Computed values

compound  symmetry  system  method  remark  result
wurtzite GaN  #186  complex of manganese replacing gallium and arsenic replacing nitrogen, charge +2, spin 1, about C3v symmetry, nucleus: Mn with 3 N at 1.80 to 1.81 Å and 1 As at 2.23 Å, part of the defect and with the most spin  r2SCAN on HSE06 geometries  -  spin density integrated over the atom's Voronoi cell 2.133 electrons
α-quartz SiO2  #154  complex of a vacant silicon site and phosphorus replacing silicon, spin-polarized, total moment 1 μB at charge state -2 and 0 μB at charge state -3, not the lowest-energy structure but a metastable one at charge state -3  hybrid DFT (HSE06)  one charge is never the lowest (negative U); an unsure charge correction  (-3/-2) charge transition level above the VBM 5.35 eV; (-3/-2) charge transition level below the CBM 2.47 eV
yttrium cobalt silicide YCoSi2  #63  -  PBEsol + Boltzmann transport  the same calculation in r2SCAN missed its lab check  a-axis phonon-limited resistivity at 373 K 26.5 μΩ-cm; ρ_ph along the b axis at 373 K 91.4 μΩ-cm; ρ_ph along the c axis at 373 K 20.0 μΩ-cm; average electrical resistivity over crystal directions at 373 K, phonon scattering only 30.4 μΩ-cm
NiCl2 adsorbed on the Si-terminated NiSi2(111) surface pre-covered by 8.7 Cl nm⁻²  -  periodic surface cell of 1.15 square nanometres  rev-vdW-DF2  this method missed its lab check on clean surfaces; the surface itself rearranges; it may split as it lands  adsorption energy penalty vs. the clean surface (positive = weaker binding) 2.27 eV
the reaction RhCl(PF3)2* → Rh(PF3)2* + Cl* on Rh(111) precovered with 11.4 Al per nm²  -  1.57 nm² cell  harmonic transition-state theory on optB88-vdW//rev-vdW-DF2  the same calculation in rev-vdW-DF2 missed its lab check on clean surfaces' barriers; the surface itself rearranges; counts from the reactant's rearranged layer; the top may be too high, as its layer is in a higher form than the reactant's; the search may have missed a lower arrangement of the layer; may be too fast, as any rise to the separated fragments isn't counted  log10 of the reaction probability per incident gas molecule at 300 °C 0.0
gas-phase ligand-exchange reaction Rh(C2H5)2Cl + Zn(C2H5)2 → Rh(C2H5)3 + Zn(C2H5)Cl  -  -  r2SCAN-D4//ωB97X-D3(BJ)  not checked against measurements; the saddle lies below the separated products  enthalpy of activation at 298 K (singlet pathway, from separated reactants) -74.4 kJ mol⁻¹
Pd at the fcc Cu Σ17(410)[001] symmetric tilt grain boundary  -  on the most open Cu site of the GB, 1 solute/0.79 nm²  DFT (r2SCAN)  this method missed its lab check  solute segregation energy, referenced to a substitutional site in bulk Cu (negative values favour segregation) -0.51 eV
reaction MoH2(EtCp)2* → MoH2(cyclo[C(CHCH3)CHCHCHCH])(EtCp)* + H* on Mo(110) precovered with 9.1 NH per nm²  -  periodic surface cell of 1.75 square nanometres  optB88-vdW//rev-vdW-DF2  the same calculation in rev-vdW-DF2 missed its lab check on clean surfaces' barriers; the layer rearranges into a higher form than its reference, and a lower one may exist; an adsorbate's ring lies on the surface, and has nearly left its metal; the layer has a lower arrangement that the search missed  reaction barrier measured from the adsorbed reactant 0.60 eV
gallium phosphide GaP  #216  knocked-on gallium atom, E_PKA = 9.95 eV, single run, coordination 4 P, 144-atom box, 0 K, recoil angle ≈3° to [-1-1-1] and 68° to a PKA-to-neighbor bond vector, impact parameter b = 2.1 Å for P 4.0 Å ahead  RPBE on r2SCAN geometries  not checked against measurements  stored energy of the relaxed damage 5.65 eV
O3 on zinc-blende ZnS(110) with one H2S per top Zn, two thirds molecular and one third as SH + H  -  adsorbed as the whole molecule, 0.82 per square nanometre  ωB97M-V//r2SCAN+rVV10  not checked against measurements; at best metastable, as a reacted form is lower in r2SCAN+rVV10  adsorption energy E_ads (negative = exothermic) -0.06 eV
aqueous cleavage of the Sn-O bond of Sn(OH)3-OZn(OH)(H2O)2 (a cluster model of an oxide of In, Ga, Zn or Sn, such as IGZO or ITO) by H2O2 (keeping its O-O bond)  -  3 added explicit waters, c(etchant) = 1 mol/L, via initial addition of the new group to the metal  r2SCAN-D4/SMD//B3LYP-D4  this method missed its lab check; the metal has fewer neighbors than in many solids, so may react far more easily than its film; the metal may hold too few waters; ωB97M-V's barriers on metals are below measured ones; forms with a further bridge, which can be much lower, were left out  Gibbs free energy of activation ΔG‡ at 25 °C for the greatest climb from the reactants or any previously reached minimum 48.6 kJ mol⁻¹; log10 k (Eyring, per bond, k in s⁻¹, 25 °C, 1 M etchant) 4.3
short-circuited Ir(111)/wurtzite Al0.67Sc0.33N(0001)/Ir(111) capacitor  -  8 cation planes thick, ordered alloy with zigzag chains of the rarer cation, fcc Ir strained to fit the film, abrupt single-domain model, polarized from bottom to top, with one N moved from the film's outermost layer into the electrode at the top interface, one per 55 Å², neutral cell  r2SCAN+rVV10  not checked against measurements  net energy of relocating that N atom into the electrode 3.26 eV; electrons transferred from defect to bottom-electrode atoms (Bader) 0.05; number of electrons accepted from the defect by the atoms of the top electrode itself, from Bader charge analysis 0.54; q_Bader of the moved N -0.83 e; penetration depth of the moved N into the electrode, measured from its first metal plane 1.44 Å
polar o-ZrO2 (Pca21) with 12.5% Al on the cation sublattice in adjacent-site clusters and 3.12% compensating vacancies on the O sublattice  -  fully relaxed (zero stress), Zr28Al4O62 supercell, single ferroelectric domain, Voigt axes 1 ∥ long lattice vector and 3 ∥ P counted from fluorite  DFT (LDA)  not checked against measurements  e33 -2.50 C m⁻²; e31 -1.07 C m⁻²; e32 -2.24 C m⁻²; e15 -0.04 C m⁻²; e24 0.63 C m⁻²
monoclinic ZrO2  -  complex of titanium replacing zirconium and germanium replacing zirconium, charge +1, spin 1/2, about C1 symmetry, nucleus: Zr with 7 O at 2.02 to 2.32 Å, 2.23 Å from the atom with the most spin  DD-PBE0 on HSE06 geometries  a lower, rearranged state exists  ⁹¹Zr quadrupole coupling constant C_Q -29.5 MHz; spin density integrated over the atom's Voronoi cell -0.006 electrons
monoclinic HfO2  -  complex of calcium replacing hafnium and carbon replacing oxygen, -1 charge state, spin-1/2, at the O site with 3 Hf neighbors at an average distance of 2.08 Å, near-C1 symmetry  PBEsol on HSE06 geometries  -  sum of C atomic spin populations 0.66 electrons; sum of Ca atomic spin populations 0.00 electrons; sum of Hf atomic spin populations 0.10 electrons; sum of O atomic spin populations 0.24 electrons
AlP (space group F-43m) doped with Si to 1.5×10²¹ cm⁻³ (6.25% substitution of Al)  -  neutral dopants arranged periodically, fixed undoped r2SCAN cell, without spin-orbit interaction  TASK on r2SCAN geometries  not checked against measurements  doping-induced valence band edge shift (aligned at the host cores) -0.057 eV; spectral weight retained by the valence band edge 98 %; Si contribution to the valence band maximum 0.7 %; CBM shift upon doping, with host-core alignment -0.161 eV; retained spectral weight at the conduction band minimum (CBM) 98 %; fraction of the conduction band edge state on silicon 6.8 %
TS for the homogeneous vapor-phase exchange of ligands that converts Ti(CH3)Cl3 and AlCl3 into TiCl4 and Al(CH3)Cl2  -  reaction path with spin multiplicity 1  ωB97X-D3(BJ)  -  d(Al–C) of the forming bond 2.50 Å; forming-bond Al-C Mayer BO 0.26
C  #227  complex of a substitutional magnesium dopant and a substitutional germanium dopant, charge +1, spin 1/2, about Cs symmetry, nucleus: Ge with 4 C at 1.85 to 2.35 Å and 1 Mg at 2.25 Å, part of the defect, 2.45 Å from the atom with the most spin  hybrid DFT (HSE06)  -  nuclear quadrupole coupling constant C_Q of ⁷³Ge -64.6 MHz; η_Q 0.08; spin density integrated over the atom's Voronoi cell -0.015 electrons; s-projected spin magnetization within the atom's PAW sphere -0.007 electrons; net p-electron spin within the atom's projector augmented-wave sphere -0.022 electrons; d-projected spin magnetization within the atom's PAW sphere 0.021 electrons
bare (110) surface of RuAl  -  ordered monolayer of the carboxylic acid C7HF5O2 (R-COOH → RCOO* + ½ H2, R = pentafluorophenyl), molecules packed at 3.19 per nm², 2 to a cell  rev-vdW-DF2  this kind of calculation missed its lab check; r2SCAN+rVV10's magnetism here may be an artefact; such tilts were far too large  avg. tail tilt vs. surface normal 3.5 degrees
Ti diffusion along the Σ7 (0001) twist grain boundary in hcp Ru  -  -  DFT (PBEsol)  the same calculation in r2SCAN missed its lab check  energy of Ti in the substitutional position above its ground-state configuration there 0.00 eV; excess energy of the Ti_Ru–V_Ru defect complex over the most favorable Ti state there 1.47 eV
beta-Ga2O3  #12  complex of carbon replacing oxygen and carbon replacing oxygen, charge +1, spin 1/2, on the O site with 3 Ga at a mean 1.91 Å and the O site with 3 Ga at a mean 1.91 Å, about Ci symmetry, nucleus: Ga with 5 O at 1.94 to 2.11 Å and 1 C at 2.13 Å, 2.13 Å from the atom with the most spin, mean of 2 alike  PBEsol on HSE06 geometries  -  e²qQ/h for ⁶⁹Ga -7.44 MHz; spin density integrated over the atom's Voronoi cell 0.069 electrons
a-In-Ga-O (cation ratio In:Ga = 1:2)  -  O atom (bonded to 1 In and 2 Ga; 2.50 Å from the defect) at interstitial H (charge -1; as H on metal; nearest metals In at 1.8 Å, Ga at 2.3 Å, Ga at 2.5 Å, In at 3.0 Å and In at 3.1 Å)  DFT (r2SCAN)  such values missed their lab check; a learned potential made the glass; usually not the lowest form at this charge  NQCC C_Q for ¹⁷O 6.91 MHz; asymmetry parameter η of the electric field gradient tensor 0.20
wurtzite AlN  #186  complex of hafnium replacing aluminum and hafnium replacing aluminum, charge 0, spin 1, about Cs symmetry, nucleus: Al with 4 N at 1.88 to 1.89 Å, 3.27 Å from the atom with the most spin, mean of 2 alike  DD-PBE0 on HSE06 geometries  the ground state is unsure  quadrupole coupling constant C_Q(²⁷Al) 1.67 MHz; spin density integrated over the atom's Voronoi cell 0.008 electrons
intermediate in the aqueous oxidation of the Si-C bond of Si(OH)2F-CH3 (a cluster model of a low-k organosilicate) by HO2⁻  -  3 further explicit waters, etchant at 1 mol/L, multistep oxidation; at this point: adduct  B3LYP-D4/C-PCM  -  Si–C distance to the leaving group 1.877 Å